DFT results

Crystal, Space group, Case, Functional, ΔEf [eV atom⁻¹]
Ir2SiO7, C2/c, -, r2SCAN, -1.3
triclinic SrSn₂Se₅, "P1̄, triclinic", -, r2SCAN, -0.9
tetragonal Ti₃SbN₃, "P4/mmm, tetragonal", no spin, r2SCAN, -1.5
MgNi2Pd9Te2, Pm, -, r2SCAN, -0.3